Computed values

We ran r2SCAN+rVV10 on Cs2CeP2S7 (C2) and found that its calculated minimum direct band gap is 0.95 eV. We ran HSE06 hybrid DFT on PuO₂(O₂)·4H₂O (C2/c, monoclinic) and found that its calculated minimum direct band gap is 2.87 eV.